* amorphous In-Ga-Zn oxide (In:Ga:Zn = 5:1:3), 96 O atoms, defect-free, quenched sample 6: r2SCAN meta-GGA (remark: such values missed their lab check; a learned potential made the glass) mean size of the quadrupole coupling C_Q of ¹⁷O (over all) 3.08 MHz, mean size of the quadrupole coupling C_Q of ¹⁷O (over the 26 bonded to 3 metals) 4.54 MHz, mean size of the quadrupole coupling C_Q of ¹⁷O (over the 67 bonded to 4 metals) 2.53 MHz, mean size of the quadrupole coupling C_Q of ¹⁷O (over the 3 bonded to 5 metals) 2.53 MHz
* amorphous oxide with a metal composition of In:Ga:Zn = 2:3:1, 102 O atoms, melt-quench model no. 5, without defects: r2SCAN meta-GGA (remark: such values missed their lab check; a learned potential made the glass) mean size of the quadrupole coupling C_Q of ¹⁷O (over all) 3.96 MHz, mean size of the quadrupole coupling C_Q of ¹⁷O (over the 59 bonded to 3 metals) 4.88 MHz, mean size of the quadrupole coupling C_Q of ¹⁷O (over the 41 bonded to 4 metals) 2.57 MHz
* a-GaZnO (Ga:Zn = 1:5), 78 O atoms, melt-quench model no. 7, without defects: r2SCAN meta-GGA (remark: such values missed their lab check; a learned potential made the glass) mean size of the quadrupole coupling C_Q of ¹⁷O (over all) 3.06 MHz, mean size of the quadrupole coupling C_Q of ¹⁷O (over the 23 bonded to 3 metals) 4.31 MHz, mean size of the quadrupole coupling C_Q of ¹⁷O (over the 52 bonded to 4 metals) 2.53 MHz, mean size of the quadrupole coupling C_Q of ¹⁷O (over the 3 bonded to 5 metals) 2.62 MHz
* a-InGaO (In:Ga = 3:1), 108 O atoms, melt-quench model no. 8, without defects: HSE06 on r2SCAN geometries (remark: such values missed their lab check; a learned potential made the glass) mean size of the quadrupole coupling C_Q of ¹⁷O (over all) 3.49 MHz, mean size of the quadrupole coupling C_Q of ¹⁷O (over the 44 bonded to 3 metals) 4.90 MHz, mean size of the quadrupole coupling C_Q of ¹⁷O (over the 63 bonded to 4 metals) 2.46 MHz
* a-InZnO (In:Zn = 2:1), 96 O atoms, melt-quench model no. 6, without defects: HSE06 on r2SCAN geometries (remark: such values missed their lab check; a learned potential made the glass) mean size of the quadrupole coupling C_Q of ¹⁷O (over all) 3.11 MHz, mean size of the quadrupole coupling C_Q of ¹⁷O (over the 20 bonded to 3 metals) 4.76 MHz, mean size of the quadrupole coupling C_Q of ¹⁷O (over the 75 bonded to 4 metals) 2.69 MHz
* a-InZnO (In:Zn = 5:1), defect-free: HSE06 on r2SCAN geometries (remark: such values missed their lab check; a learned potential made the glass) mean size of the quadrupole coupling C_Q of ¹⁷O (mean over 7 quenched samples) 3.11 MHz, mean size of the quadrupole coupling C_Q of ¹⁷O (lowest of 7 quenched samples) 3.01 MHz, mean size of the quadrupole coupling C_Q of ¹⁷O (highest of 7 quenched samples) 3.20 MHz, scatter (1σ) of the mean size of the quadrupole coupling C_Q of ¹⁷O (over 7 quenched samples) 0.08 MHz, mean size of the quadrupole coupling C_Q of ⁶⁷Zn (mean over 7 quenched samples) 21.1 MHz, mean size of the quadrupole coupling C_Q of ⁶⁷Zn (lowest of 7 quenched samples) 18.7 MHz
* amorphous oxide with a metal composition of In:Ga:Zn = 3:1:1, 98 O atoms, melt-quench model no. 6, without defects: HSE06 on r2SCAN geometries (remark: such values missed their lab check; a learned potential made the glass) mean size of the quadrupole coupling C_Q of ¹⁷O (over all) 3.52 MHz, mean size of the quadrupole coupling C_Q of ¹⁷O (over the 43 bonded to 3 metals) 4.88 MHz, mean size of the quadrupole coupling C_Q of ¹⁷O (over the 55 bonded to 4 metals) 2.46 MHz
* amorphous oxide with a metal composition of In:Ga:Zn = 5:1:6, 90 O atoms, melt-quench model no. 6, without defects: HSE06 on r2SCAN geometries (remark: such values missed their lab check; a learned potential made the glass) mean size of the quadrupole coupling C_Q of ¹⁷O (over all) 3.07 MHz, mean size of the quadrupole coupling C_Q of ¹⁷O (over the 24 bonded to 3 metals) 4.28 MHz, mean size of the quadrupole coupling C_Q of ¹⁷O (over the 65 bonded to 4 metals) 2.63 MHz